{"formula": "Ge monomer on monolayer WSe₂", "xc": "HSE06+D3(BJ)//r2SCAN+rVV10", "remark": "not checked against measurements", "adatom adsorption energy E_ads (gas-phase atom as zero, negative if bound) [eV]": -1.248}